crystal & case & functional & remark & result \\
\hline
amorphous HfO2 with 6.7 OH per nm² & reaction O-H* + Ru(EtCp)2 → O-Ru(EtCp)* + EtCpH (Ru(EtCp)2 = bis(ethylcyclopentadienyl)ruthenium) at a full inhibitor layer of ethanol (bound by EtOH + OH* → C2H5O* + H2O; 5.9 per nm²), 1.19 nm² cell & HSE06-D3(BJ)//r2SCAN+rVV10 & not checked against measurements; from a constrained structure, not a true saddle; one patch of a glass that a learned potential made & ΔE_TS (vs. separated reactants) 6.39 eV; E_a from the adsorbed state 7.26 eV; increase in TS energy caused by the inhibitor, relative to the uninhibited surface, each at its best site 5.67 eV \\
free pair of neutral manganese and tungsten atoms & spin treatment: unrestricted, state: lowest found & scalar-relativistic r2SCAN & - & N_α − N_β at R = 1.3 Å 1; N_α − N_β at R = 1.4 Å 1; N_α − N_β at R = 1.5 Å 1; N_α − N_β at R = 1.6 Å 1 \\
atomic H adsorbate/CoSi2(110) (mixed Co/Si termination) & - & rev-vdW-DF2 & - & total net Bader charge summed over the adsorbate atoms -0.48 e; adsorption-induced work function change at a coverage of one adsorbate per 1.21 nm² -0.03 eV; highest harmonic vibrational frequency of the adsorbate 1382 cm⁻¹ \\
aqueous cleavage of the Si-N bond of Si(NHSiH3)3-NH2 (a cluster model of silicon nitride) by water (helped by NH4⁺) & associative pathway, 3 additional explicit waters, etchant concentration 1 mol/L & r2SCAN-D4/SMD//B3LYP-D4 & this method missed its lab check; the vibrations don't confirm a saddle; ωB97M-V's Si-N barriers are far below those from measured etch rates & overall free-energy barrier ΔG‡ (25 °C, largest climb from the reactants or any earlier minimum) 54.7 kJ mol⁻¹; log₁₀(k_TST/s⁻¹) per bond (25 °C, [etchant] = 1 M) 3.2 \\
the gas-phase dissociation ZnCl2(thf) → ZnCl2 + THF & thf: tetrahydrofuran & ωB97M-V//ωB97X-D3(BJ) & not checked against measurements & bond dissociation energy D_0 0.79 eV \\
Al adatom on bare TiN(111), Ti-terminated & - & rev-vdW-DF2 & the program warned about an electronic state & distance to the closest Ti atom at the transition state for the easiest surface hop 2.60 Å; height h at the TS of the most favorable hop, above the top atom of the clean surface 2.07 Å; net Bader charge at the saddle point of the lowest-energy hopping path -0.42 e; abs(m_s) of the adatom from Hirshfeld partitioning, saddle point of the lowest-barrier hop 0.02 Bohr magnetons \\
gaseous CH2Cl & name: chloromethyl radical & ωB97X-D3(BJ) & - & harmonic frequency ω_1 (of 6 modes, lowest first) 231 cm⁻¹; harmonic frequency ω_2 (of 6 modes, lowest first) 872 cm⁻¹; harmonic frequency ω_3 (of 6 modes, lowest first) 1006 cm⁻¹; harmonic frequency ω_4 (of 6 modes, lowest first) 1430 cm⁻¹; harmonic frequency ω_5 (of 6 modes, lowest first) 3198 cm⁻¹; harmonic frequency ω_6 (of 6 modes, lowest first) 3344 cm⁻¹ \\
Hf(NEt2)4 adsorbed on Si0.5Ge0.5(100)-(2×1), with one H on each dimer atom & non-dissociative adsorption, θ = 0.41 nm⁻² & HSE06-D3//r2SCAN+rVV10 & not checked against measurements; one random arrangement of the alloy & adsorption energy (negative if bound) -0.98 eV \\